DFT results

| compound | symmetry | system | functional | fraction of bulk lattice thermal conductivity retained at a grain size of 50 nm at 300 K (r2SCAN) [%] |
|---|---|---|---|---|
| LiZnSb | F-43m | temperature: 300, grain: 50 | DFT-r2SCAN | 62 |